Simulation summary

Si on Se's site in CaAg2SiSe4 (space group I222) was studied in r2SCAN+rVV10 with HSE06 band edges (remark: further charges may be stable), where its zero phonon line (electron capture at charge -1) equals 0.60 eV, its relaxation energy (electron capture at charge -1) equals 0.40 eV, its mean phonon energy (electron capture at charge -1) equals 19 meV and its classical barrier to nonradiative capture (electron capture at charge -1) equals 0.02 eV.